First-principles data

With r2SCAN+rVV10, we obtain for Mg2TeS (Pna21) a volume of 27 Å³/atom.